Calculated properties

Task: estimate the MN15 result for Ca₂AlGaO₅ (Cm) (remark: doubtful: it includes the strain energy of another functional's geometry).
Answer: Ca₂Al₂O₅–Ca₂Ga₂O₅ mixing energy (Fmmm endmembers as reference) 0.259 meV/atom